First-principles data

Formula; Case; Theory; Remark; Result
clean Mo(110); reaction SiMe3Cl → SiMe3* + Cl* (SiMe3Cl = chlorotrimethylsilane), in-plane cell area 1.12 nm²; RPBE//r2SCAN+rVV10; not checked against measurements; reaction energy (from the separated reactants to the adsorbed products, with the surface annealed) -0.82 eV
reaction RuCp2* → Ru(cyclo[CCHCHCHCH])(Cp)* + H* on Ru(0001); -; RPBE//rev-vdW-DF2; this method puts whole depositions too far uphill; reaction energy (each species adsorbed separately) -1.73 eV
non-crystalline SiO2 with 4.1 surface OH per nm²; "reaction O-H* + O-AlMe(OiPr)* → (O)2Al(OiPr)* + CH4 (later ligand exchange; following O-H* + AlMe2(OiPr) → O-AlMe(OiPr)* + CH4; the grafted Al is bonded to one O and one OH of the surface), in-plane supercell area 1.45 nm²"; ωB97M-V//r2SCAN+rVV10 with a CCSD(T) cluster correction; "not checked against measurements; one patch of a glass that a learned potential made"; reaction energy (to the separated products) -0.12 eV
the reaction CHCCH* → CHC* + CH* on Al-terminated RuAl(100); -; r2SCAN+rVV10//rev-vdW-DF2; not checked against measurements; reaction energy (each species adsorbed separately) 1.03 eV